r2SCAN+rVV10 run on Y6Ge2PTe3 (C2/m) finished: volume = 27 Å³/atom
r2SCAN run on K2PbF4 (Pbam) finished: volume = 19 Å³/atom
r2SCAN+rVV10 run on YScSb2 (P4/mmm) finished: volume = 28 Å³/atom
r2SCAN+U run on Pb2CeCrO6 (P21/c) finished: volume = 14 Å³/atom
r2SCAN+rVV10 run on Ba6ZnN2 (C2/m) finished: volume = 42 Å³/atom
r2SCAN+rVV10 run on Ag8SiTe6 (Pmn21) finished: volume = 26 Å³/atom
r2SCAN+rVV10 run on AgAlBr4 (P-42c) finished: volume = 32 Å³/atom
r2SCAN+U run on CoAs2O4 (P4_2/m) finished: volume = 14 Å³/atom
r2SCAN run on Y6Ge2As3Se (C2/m) finished: volume = 25 Å³/atom
r2SCAN run on Sr2PtAuIn4 (Amm2) finished: volume = 25 Å³/atom
r2SCAN run on Ac3Ta2O2N5 (I4/mmm) finished: volume = 15 Å³/atom
r2SCAN+U run on Ce2TiO5 (Pnma) finished: volume = 15 Å³/atom
r2SCAN run on KTP-type RbSc(AsO4)F finished: volume = 16 Å³/atom
r2SCAN run on Li2Ca3N6 (Pmma) finished: volume = 12 Å³/atom
r2SCAN run on La5ON4 (Immm) finished: volume = 18 Å³/atom
r2SCAN run on Ti2Ru3As2 (R3m) finished: volume = 15 Å³/atom